Simulation summary

Al<sub>2</sub>Co<sub>3</sub>GeO<sub>8</sub> (space group Imm2), ε_[100] = -0.75%, uniaxial by rigid-ion Morse (force field) => V/N 10 A^3/atom
SnTlIn<sub>2</sub>Ti<sub>12</sub> (space group P-6m2), ε_[0001] = +0.75%, uniaxial by PBE => average DOS within approximately ±0.4 eV of the Fermi level 1.187 states/eV per atom